Calculated properties

r²SCAN predicts that rhombohedral Ba₃ScRhO₆ [R-3c] (for T = 600 K) has a median mean free path of heat-carrying phonons of 13 nm, a median phonon group velocity (heat-carrying modes) of 2.7 km s⁻¹ and a median relaxation time of heat-carrying phonons of 4.8 ps.
r2SCAN+rVV10 gives hexagonal Ba₄OCl₆ [P6₃mc] (for T = 300 K) a median mean free path of heat-carrying phonons of 20 nm, a median phonon group velocity (heat-carrying modes) of 1.6 km s⁻¹ and a median relaxation time of heat-carrying phonons of 10 ps.
r²SCAN predicts that zinc-blende BAs (for T = 600 K) has a median mean free path of heat-carrying phonons of 370 nm, a median phonon group velocity (heat-carrying modes) of 3.7 km s⁻¹ and a median relaxation time of heat-carrying phonons of 81 ps.
r²SCAN predicts that 2H-AuAlO₂ [P6₃/mmc] (for T = 300 K) has a median mean free path of heat-carrying phonons of 47 nm, a median phonon group velocity (heat-carrying modes) of 3.7 km s⁻¹ and a median relaxation time of heat-carrying phonons of 18 ps.
r²SCAN predicts that tetragonal Sr₂RhO₄ [I4₁/acd] (for T = 600 K) has a median mean free path of heat-carrying phonons of 9.0 nm, a median phonon group velocity (heat-carrying modes) of 2.8 km s⁻¹ and a median relaxation time of heat-carrying phonons of 3.1 ps.
r2SCAN+rVV10 predicts that orthorhombic Cs₂AgVS₄ [Fddd] (for T = 300 K) has a median mean free path of heat-carrying phonons of 4.7 nm, a median phonon group velocity (heat-carrying modes) of 1.4 km s⁻¹ and a median relaxation time of heat-carrying phonons of 3.8 ps.
r²SCAN predicts that rhombohedral Nb₂Ru₃Ge₂ [R3m] (for T = 600 K) has a median mean free path of heat-carrying phonons of 13 nm, a median phonon group velocity (heat-carrying modes) of 2.8 km s⁻¹ and a median relaxation time of heat-carrying phonons of 5.0 ps.
r²SCAN predicts that alpha-SbO₂ (for T = 600 K) has a median mean free path of heat-carrying phonons of 17 nm, a median phonon group velocity (heat-carrying modes) of 2.7 km s⁻¹ and a median relaxation time of heat-carrying phonons of 6.6 ps.